Within PBE0@PBE, ordered Ge<sub>0.125</sub>Si<sub>0.875</sub> (Pm, monoclinic) is found to have a calculated smallest direct gap of 1.565 eV.
As<sub>2</sub>GaIn<sub>2</sub>N (P3m1, trigonal) was studied in PW91, where its density of states within about 0.2 eV of the Fermi level equals 0.108 states/eV per atom.
Within PET-OMat-S (machine-learned potential), IrPtSi<sub>2</sub> (Pmn2<sub>1</sub>, orthorhombic) (-0.75% uniaxial strain along [010]) is found to have a volume of 14.8 Å³ per atom.
PdPtTe<sub>2</sub> (P-3m1, trigonal) was studied in SevenNet-0 (machine-learned potential) (remark: without LO-TO splitting), where its highest zone-center phonon equals 105 cm⁻¹.
GeS<sub>4</sub>Sb<sub>2</sub> (R3m, rhombohedral) was studied in r²SCAN+rVV10, where its lattice constant a equals 3.836 Å, its lattice constant c equals 38.42 Å, its density equals 4.522 g/cm³, its mean distance to the nearest neighbour equals 2.640 Å and its shortest distance from Ge to another atom equals 2.502 Å.
Hf<sub>3</sub>N<sub>5</sub>V<sub>2</sub> (R-3m, rhombohedral) was studied in MACE-MPA-0 (machine-learned potential), where its shear modulus (Hill average) equals 114.9 GPa, its Young's modulus (Hill average) equals 297.4 GPa, its elastic constant C11 equals 399.0 GPa, its elastic constant C12 equals 163.1 GPa, its elastic constant C13 equals 165.3 GPa and its elastic constant C33 equals 384.1 GPa.
Within PBE+U, LiO<sub>6</sub>Sr<sub>3</sub>V (R-3c, rhombohedral) is found to have a volume of 13.6 Å³ per atom.
Cd4Zn2Se3Te3 (Cm) (-2.4% uniaxial strain along [010]) was studied in GGA-PBE, where its longest distance from Zn to its first shell of neighbours equals 2.683 Å and its mean transverse strain equals 0.738 %.
ordered In<sub>0.5</sub>Al<sub>0.5</sub>Sb (R3m, rhombohedral) was studied in MACE-MPA-0 (machine-learned potential) (remark: without LO-TO splitting), where its highest zone-center phonon equals 289 cm⁻¹.
F<sub>6</sub>LiScTl<sub>2</sub> (Fm-3m, cubic) (at 6 GPa) was studied in DFT-LDA, where its calculated smallest direct gap equals 3.914 eV.
An isolated sheet of MoSe<sub>3</sub>TeW was studied in r²SCAN+SOC (remark: doubtful), where its ionization energy equals 5.33 eV.
Within r²SCAN, CaMoO<sub>6</sub>Ti (P312, trigonal) (+2% uniaxial strain along [0001], other dimensions held) is found to have an energy relative to the unstrained cell of 1.418 meV/atom and a uniaxial stress, positive in tension of 2.260 GPa.